orthorhombic Y2Cu2Cd in No. 71; optB88-vdW; density of states within about 0.2 eV of the Fermi level 0.823 states/eV per atom
Mn3Fe3Pd2Ni4 in P2/m; DFT (r2SCAN); net moment 1.97 μB per atom